HSE06 run on N vacancy with 2 H atoms added near the interface between Si3N4 and the polar faces of GaN, 1.4 Å into the GaN from interface 1, the Ga face, (0001), of GaN against Si3N4 (remark: one site in one model; a lower state of another sort isn't counted; its depth differs with its charge; not checked against measurements) finished: binding energy (positive if bound) relative to 2 separate atoms of interstitial H 4.9 Å into the GaN (Fermi level at the CBM of GaN) = 3.04 eV